[r2SCAN+rVV10//rev-vdW-DF2] the reaction RhO(EtCp)* → RhO* + (EtCp)* on Rh(100) (remark: this method puts whole depositions too far uphill; a bond is so stretched that an adsorbate may be little more than its pieces): reaction energy E_rxn, non-interacting separate adsorbates = -0.31 eV
[DFT (r2SCAN)] cubic indium(III) phosphide in F-43m, undissociated screw dislocation with interstitial Cu at its core,, Burgers vector 1/2⟨110⟩, line along ⟨110⟩, core structure: glide set, reconstructed with a double period, one defect per 16.7 Å of line (remark: not checked against measurements): (+1/-1) transition level above the bulk valence band maximum for the defect at the dislocation core = 0.82 eV
[DD-RSH-CAM] cubic ordered ZnSe0.25S0.75 in P-43m, Ta_i center, an ordered alloy (remark: a lower state may be missing; this method missed its lab check): lowest stable defect charge state = -1 e
[HSE06 ΔSCF on r2SCAN geometries] HfZrO4 in Pc, Sr on Hf's site next to Sr on Hf's site, polar orthorhombic phase, Hf and Zr in alternate (001) planes, charge -2, atom: Sr with 8 O at 2.23 to 2.73 Å, part of the defect (remark: such values missed their lab check, which had only other elements): ΔE_B(Sr 3d) relative to Sr_Hf (q = -2) = 0.11 eV
[rev-vdW-DF2//r2SCAN+rVV10] AlN(10-10) fully covered by NH2 on the top Al sites and H on the top N sites, one per site, reaction N-H* + N-Ta(NH2)4* → (N)2Ta(NH2)3* + NH3 (condensation; following N-H* + TaCl5 → N-TaCl4* + HCl and then N-TaCl4* + NH3 → N-TaCl3(NH2)* + HCl and then N-TaCl3(NH2)* + NH3 → N-TaCl2(NH2)2* + HCl and then N-TaCl2(NH2)2* + NH3 → N-TaCl(NH2)3* + HCl and then N-TaCl(NH2)3* + NH3 → N-Ta(NH2)4* + HCl; the grafted Ta is bonded to one N of the surface), 0.93 nm² cell (remark: not checked against measurements; a surface group had already gained or lost an atom, unlike in the equation; the path ends above the lowest product, and the step's own rise may be far lower; the starting fragment isn't quite the equation's): overall reaction barrier, maximum energy rise from any state to a subsequent state, including product desorption = 1.05 eV
[HSE06 on r2SCAN+rVV10 geometries] polar orthorhombic (Pca21) ZrO2 with La on 6.25% of the cation sites and Ta on 6.25% of the cation sites, (001) film at 0% biaxial strain, one quasi-random Zr28La2Ta2O64 cell, uniform polarization reversal through the tetragonal structure: theoretical energy band gap (at the transition state) = 5.44 eV
[PBEsol + non-self-consistent spin-orbit coupling on rescaled r2SCAN geometries] NbSi2 in P6222, free-standing 1.08 nm diameter [2-1-10] nanowire, 30 atoms per repeat, as Nb10Si20 (remark: partly reconstructed from the ideal cut; functionals differ widely on its moments; its moments gain little, and may vanish with more k-points): N(E_F) = 0.492 states/(eV atom)
[PBE0-D3(BJ)/SMD//B3LYP-D4] aqueous oxidation of the Si-Si bond of SiH2-SiH2 in the ring SiH2(SiH2)5 (a cluster model of amorphous silicon) by peracetic acid, 3 further explicit waters, etchant at 1 mol/L, one-step oxidation (remark: this method missed its lab check; the change with temperature is unreliable): log10 of the reaction rate per bond in 1/s from the Eyring equation at 80 °C with 1 M etchant = -4.1
[RPBE//rev-vdW-DF2] SiF3CH3* dissociating to CH3* + SiF3* on Si/Ti-terminated C54 TiSi2(131) in the a < b < c axis convention (remark: not checked against measurements): reaction energy E_rxn, non-interacting separate adsorbates = 0.03 eV
[HSE06 on r2SCAN geometries] germanium-doped α-Ga2O3 (R-3c), 3.12% Ga-site substitution, 1.3×10²¹ cm⁻³, periodic array of neutral dopants, at the undoped r2SCAN lattice, no spin-orbit coupling (remark: this method missed its lab check): cc component of the optical mass tensor for undoped host bands rigidly filled to the same electron density = 0.439 m_e, free-carrier optical mass for light polarized perpendicular to c (rigid-band host, equal electron concentration) = 0.414 m_e
[DFT (r2SCAN)] amorphous In-Ga-O with In:Ga = 1:5, O atom (bonded to 1 In and 2 Ga; 3.24 Å from the defect) at an O vacancy (charge +2; the missing O was bonded to 3 Ga; nearest metals Ga at 1.9 Å, Ga at 2.2 Å, Ga at 2.8 Å, Ga at 3.0 Å and Ga at 3.3 Å) (remark: such values missed their lab check; a learned potential made the glass; includes a lasting rearrangement of the glass): ¹⁷O quadrupole coupling constant (C_Q) = 5.99 MHz, quadrupolar asymmetry parameter η_Q = 0.32
[r2SCAN-D4//ωB97X-D3(BJ)] gas-phase abstraction Rh(MeCp)(chd) + OH → Rh(cyclo[CH2CHCHCHCHCH])(MeCp) + H2O, chd: 1,3-cyclohexadiene (remark: the same calculation in ωB97M-V missed its lab check on transition metals' reaction enthalpies): 298 K reaction enthalpy = -143.9 kJ mol⁻¹
[r2SCAN+rVV10 on rev-vdW-DF2 geometries] Ag(111) (clean surface), ordered monolayer of the phosphonic acid C10H6F17O3P (R-PO(OH)2 → RPO3* + H2, R = 1H,1H,2H,2H-perfluorodecyl), 2.32 molecules per nm², 1 per cell (remark: not checked against measurements): average reaction energy per adsorbate (uncoated surface and gas as reference, negative = favourable) = -0.93 eV, surface work function prior to functionalisation = 4.52 eV
[DD-r2SCAN] cubic boron arsenide, Sc_B center, in its lowest form at each charge (remark: not checked against measurements): (+1/0) CTL above the VBM = 0.13 eV, pressure derivative of the (+1/0) level position above the valence-band maximum = -11 meV/GPa, shift per unit pressure of the (+1/0) trap depth measured from the conduction band edge, E_C − E_T = 4 meV/GPa
[r2SCAN with HSE06 band edges] tetragonal ordered In0.5Al0.5P in P-4m2, Si_i center, with the pure elements as reservoirs (remark: a lower state may be missing; not checked against measurements): formation energy (E_F = E_g/2) = 3.80 eV, lowest-formation-energy charge state at midgap = 2 e
[hybrid DFT (HSE06)] C in Fd-3m, B on C's site next to interstitial H, net spin 0 μB at charge 0 and 1 μB at charge -1 (remark: the pair isn't bound at some charges; such values missed their lab check): E(q = 0, R_eq of q = -1) − E(q = 0, R_eq of q = 0) = 1.62 eV
[DFT (r2SCAN)] amorphous In-Ga-Zn-O (In:Ga:Zn = 1:2:1), O atom (bonded to 2 In and 2 Zn; 3.66 Å from the defect) at an O vacancy (charge +2; the missing O was bonded to 2 Ga and 1 Zn; nearest metals Zn at 2.1 Å, Ga at 2.3 Å, Ga at 2.9 Å, Ga at 3.0 Å and Zn at 3.7 Å) (remark: not checked against measurements; a learned potential made the glass; without the cell's charged background, about 0.2 eV higher per unit of positive charge; with the core hole its sign may differ): O 1s XPS binding energy shift (initial-state approximation) referenced to the mean of all O sites in the defect-free film = -0.05 eV, initial-state O 1s core-level shift (CLS) from the same atom's binding energy in the pristine structure = 0.36 eV
[r2SCAN on r2SCAN+rVV10 geometries] bare MgO(100), surface Mg atom (bonded to 5 O, and to N of the adsorbate; 0.1 Å above the adsorbate-free surface's top heavy atom; one of 3 alike) beside intact adsorbed Hf(NEtMe)4, coverage 0.71 per nm²: Mg Bader charge (ground state) = 1.68 e, Q_Bader of Mg (final state, incl. core-hole charge) = 2.25 e, CLS_max − CLS_min for Mg 2p3/2 over like atoms (initial state) = 0.10 eV
[HSE06-D3(BJ)//r2SCAN+rVV10 with a CCSD(T) cluster correction] Ge(100)-(2×1), OH + H on every dimer, non-alternating (all OH on the same side of the dimer row), reaction O-H* + TiCl4 → O-TiCl3* + HCl (first ligand exchange), 1.28 nm² cell (remark: r2SCAN+rVV10 missed its lab check on barriers): energy barrier measured from the adsorbed state = 0.81 eV, apparent activation energy (TS relative to the separated reactants) = -0.50 eV, reverse activation energy from the adsorbed products = 0.54 eV, overall reaction barrier, maximum energy rise from any state to a subsequent state, including product desorption = 0.81 eV
[PBEsol ΔSCF on r2SCAN+rVV10 geometries] adsorbate-free W (110) facet, surface W atom (bonded to 10 W, and to 2 C of the adsorbate; 0.1 Å above the adsorbate-free surface's top heavy atom) beside intact adsorbed ZrCp(NMe2)3, coverage 0.88 per nm² (remark: its lab check passed, but had no case like this; partly dissociated, with a bond stretched by over 18%): binding energy of the W 4f7/2 photoemission line (zero at the Fermi level, calibrated using one measured line) = 31.33 eV, W 4f7/2 CLS relative to the substrate component = -0.06 eV
[r2SCAN on HSE06 geometries] zircon-type ZrSiO4, Al_Si–V_O complex, charge +2, spin 1/2, about C1 symmetry, nucleus: O with 1 Si at 1.62 Å and 2 Zr at 2.18 to 2.28 Å, 2.45 Å from the atom with the most spin: N↑ − N↓ in the atom's Voronoi cell = 0.015 electrons
[PBEsol on r2SCAN+rVV10 geometries] perovskite BaTiO3 with 1 Si for Ti in 8 formula units, stress-free, space group Cm, pseudocubic axes a ≤ b ≤ c (remark: this method missed its lab check; functionals give different forms of the perovskite cell): high-frequency dielectric constant along b = 5.33
[DFT (PBEsol)] Ca-Sn co-doped wurtzite AlN with 16.7% Ca and 16.7% Sn on the cation sites, stress-free, one quasi-random Al32Ca8Sn8N48 cell, uniform polarization reversal through the layered hexagonal structure (remark: not checked against measurements): activation barrier for ferroelectric switching = 210.8 meV per formula unit, E_reversed − E_initial (dopants fixed in place) = -12.3 meV per formula unit, P_s = ΔP/2 along the c axis = 119.5 μC/cm2
[DFT (r2SCAN)] amorphous In-Zn-O with In:Zn = 1:2, Zn atom (with a share of the trapped electrons; neighbours O at 1.99, 2.03 and 2.13 Å; nearest metal Zn at 2.67 Å; 1.44 Å from the defect) at an O vacancy (charge 0; the missing O was bonded to 4 Zn; nearest metals Zn at 1.4 Å, Zn at 1.6 Å, Zn at 1.7 Å, Zn at 2.3 Å and Zn at 3.1 Å) (remark: not checked against measurements; a learned potential made the glass; with the core hole its sign may differ): Zn 1s XPS binding energy shift (initial-state approximation) referenced to the mean of all Zn sites in the defect-free film = 0.72 eV, initial-state Zn 1s core-level shift (CLS) from the same atom's binding energy in the pristine structure = 1.04 eV